Calculated properties

With DFT (r2SCAN), we obtain for an ordinary In–O bond near the interface between the Al2O3 film and the cation-terminated In0.5Ga0.5As(001) surface (0.5 Å into the amorphous Al2O3 from interface 1, the upper cation-terminated (001) face of In0.5Ga0.5As against Al2O3, total charge 0, reaction: among the atoms of In-O + H2, a step that breaks As-In, As-In, Ga-O, In-O and H-H and forms In-O, In-O, Ga-H and O-H) (remark: one path at one site in one model; a more direct path may be much lower; not checked against measurements) an activation energy of the forward reaction of 0.55 eV.
Calculations on the 96 O atoms in amorphous InGaZnO_x (In/Ga/Zn molar ratio 1/3/2) (pristine, quenched model 6) with HSE06 on r2SCAN geometries (remark: such values missed their lab check; a learned potential made the glass) yield a mean abs(C_Q) of O-17 over all sites of 4.30 MHz, a ¹⁷O QCC C_Q (mean magnitude over the 59 oxygen atoms coordinated to 3 metal centers) of 5.10 MHz and a ¹⁷O QCC C_Q (mean magnitude over the 37 oxygen atoms coordinated to 4 metal centers) of 3.03 MHz.
Calculations on a Zn atom (bonded to 4 O at 1.95 to 2.00 Å) in non-crystalline Ga-Zn oxide of metal composition Ga:Zn = 5:1 (pristine, quenched model 8) with HSE06 on r2SCAN geometries (remark: such values missed their lab check; a learned potential made the glass) yield a ⁶⁷Zn quadrupolar coupling constant C_Q of 14.0 MHz.
With PBEsol on r2SCAN geometries, we obtain for a substitutional Nb impurity at the Ti site (Nb_Ti) in TiAl3 (space group I4/mmm, No. 139) (chemical potentials bounded by the elemental phases or spontaneous vacancy formation, competing compounds not considered) (remark: not checked against measurements) a solution energy of Nb under Ti-rich conditions, relative to bulk Nb of -0.09 eV and a solution energy of Nb under Al-rich conditions, relative to bulk Nb of -1.71 eV.
With r2SCAN+rVV10, we obtain for the reaction InMe3 → InMe2* + Me* (dissociative adsorption) on bare monoclinic WO3(001) (1.08 nm² cell) (remark: this method missed its lab check on barriers; a higher saddle may lie on the way; a lower path may exist; the saddle covers only a later part of the step; the saddle covers only part of the step) a reverse activation barrier Ea(rev) of 0.01 eV.
Calculations on the S-vacancy pair (S_O–Vac_Ga) in β-Ga2O3 (space group C2/m, No. 12) (4 O around the Ga site (mean 1.84 Å) and 3 Ga around the O site (mean 1.87 Å), M = 0 μ_B for charge +1, 1 μ_B for charge 0) with DD-r2SCAN (remark: one charge is never the lowest (negative U); the same atoms are lower as another defect; a lower electronic state was found; it has rearranged away from the named sites; such values missed their lab check) yield a vertical excitation energy from the defect level to the CBM, initial charge state 0 of 4.05 eV.
Calculations on gaseous Ta(NtBu)F3 (name: (tert-butylimido)trifluorotantalum) with binary-encounter-Bethe (BEB) theory on G0W0 levels//ωB97X-D3(BJ) (remark: not checked against measurements) yield a total electron ionization cross section at 100 eV of 20.6 Å², a total electron ionization cross section at 200 eV of 17.2 Å², a total electron ionization cross section at 500 eV of 10.6 Å² and a total electron ionization cross section at 1000 eV of 6.53 Å².
Calculations on the band of the antisymmetric C-H stretch of CH3 bonded to Si and W (2 modes per cell) at the reacting site after the step SiMe3(NMe2) → SiMe3* + NMe2* on clean (110) surface of tungsten (A_cell = 1.1 nm²) with rev-vdW-DF2 (remark: such values missed their lab check in r2SCAN+rVV10; the product may have lower forms) yield an intensity-weighted centroid of the harmonic frequencies of 3010 cm⁻¹.
With PBEsol on HSE06 geometries, we obtain for the Ir interstitial (Ir_i) in β-Si3N4 (space group P63/m, No. 176) (charge +2, spin 1/2, about Ci symmetry, nucleus: Si with 4 N at 1.70 to 1.78 Å, 2.84 Å from the atom with the most spin, mean of 2 alike) (remark: the isotropic part lacks core polarization) an isotropic HFCC of ²⁹Si of 2.95 MHz and a ²⁹Si anisotropic hyperfine parameter b (with A∥ = a + 2b) of -0.57 MHz.
With ωB97X-D3(BJ), we obtain for gaseous Mo(OH)(SH)Cl4 a dipole moment μ of 0.45 D.
With TASK, we obtain for the nitrogen vacancy with an added hydrogen atom near the interface of Si3N4 deposited on the polar faces of GaN (distance from interface 2 6.0 Å, within GaN, (000-1) N-face in contact with Si3N4) (remark: one site in one model; shallow levels aren't counted; the passivant doesn't stay bonded at the defect) a stable charge state at the VBM of GaN of 2 e and a most stable defect charge when the Fermi energy is at the bottom of the GaN conduction band of 0.00 e.
With DFT (r2SCAN), we obtain for F-doped amorphous In-Ga-O (one F_O, In:Ga = 1:5) (mean across sites) (remark: a learned potential made the glass; not checked against measurements; a lower hop is often missed; one hop doesn't show how mobile it is) a lowest single-hop migration barrier of F, charge +1 of 1.34 eV.
With RPBE//r2SCAN+rVV10, we obtain for the reaction AsH2C(CH3)3(g) → AsHC(CH3)3* + H* (dissociative adsorption; AsHC(CH3)3 goes to the Ga atom and H to the P atom) at two bonded surface atoms (bare Ga and bare P) on adsorbate-free GaP(110) (lateral cell size 1.25 nm²) (remark: r2SCAN+rVV10 missed its lab check on barriers) an energy barrier relative to the adsorbed reactants of 1.00 eV, a transition-state energy relative to the separated reactants of 0.88 eV and a reverse activation barrier Ea,r of 1.06 eV.
With RPBE on r2SCAN geometries, we obtain for the recoil ejection of HCl from the surface of hydroxylated monoclinic HfO2(001), with 7.6 bridging OH per nm², then modified (added HCl: 7.6 per nm²) (kick along the outward normal to the group HCl as a whole, which has no covalent bonds to the surface and whose Cl is outermost, 1.06 nm² cell at 0 K) (remark: not checked against measurements) an unrelaxed removal energy of neutral HCl (all atoms fixed) of 0.10 eV.
With RPBE + transition-state theory with a kT/h prefactor, we obtain for an O dangling bond (backed by one Si) near the interface of SiO2 on Si0.5Ge0.5(001) strained to Si (5.3 Å into the amorphous SiO2 from interface 1, total charge 0, reaction: O-H + H′2 → O-H′ + HH′) (remark: one path at one site in one model; the products have a lower arrangement; the same calculation in HSE06 missed its lab check) a log10(k_reverse [s⁻¹]) at 125 °C, incl. ZPE of -22.0 and a log10(k_reverse [s⁻¹]) at 400 °C, incl. ZPE of -7.5.
With LAK on r2SCAN geometries, we obtain for an O atom (bonded to 4 In; 2.95 Å from the defect) at an O vacancy holding one H (charge +1; as H on metal; the missing O was bonded to 2 In and 1 Zn; nearest metals Zn at 1.9 Å, In at 2.2 Å, In at 2.5 Å, Zn at 3.2 Å and In at 3.2 Å) in non-crystalline In-Zn oxide of metal composition In:Zn = 5:1 (remark: such values missed their lab check; a learned potential made the glass) a nuclear quadrupole coupling constant C_Q of ¹⁷O of 3.16 MHz.